Simulation summary

| formula | symmetry | theory | electron effective mass m* [m₀] |
|---|---|---|---|
| K2AgSbS4 | Fddd, no. 70 | DFT-r2SCAN | 0.40 |